First-principles data

MACE-MPA-0 (machine-learned potential) run on MoNb15 (space group Cmmm, orthorhombic) (remark: without LO-TO splitting) finished: highest Γ-point phonon frequency = 223 cm^-1